Calculated properties

orthorhombic calcium gallium arsenide Ca5Ga2As6 (Pbam, #55) was studied in r2SCAN, where its formation enthalpy equals -1.13 eV per atom.
L21 Co2TaGa was studied in r2SCAN, where its formation enthalpy equals -0.37 eV per atom.
PbSb2O6 (P-31m) was studied in r2SCAN, where its formation enthalpy equals -1.55 eV per atom.
Within r2SCAN, orthorhombic copper cadmium gallium sulfide CuCdGaS3 (C2221, #20) is found to have a formation enthalpy of -0.72 eV per atom.
Within r²SCAN+rVV10, hexagonal hafnium tantalum aluminum carbide HfTaAlC (P-6m2, #187) is found to have a formation enthalpy of -0.70 eV per atom.
orthorhombic zinc gallium aluminum oxide ZnGaAlO4 (Imma, #74) was studied in r2SCAN, where its formation enthalpy equals -2.45 eV per atom.
trigonal Mg3Al5 intermetallic (P-3m1, #164) (spin-paired calculation) was studied in r2SCAN, where its formation enthalpy equals 0.03 eV per atom.
Within r2SCAN, SrAu2 (P6/mmm) is found to have a formation enthalpy of -0.79 eV per atom.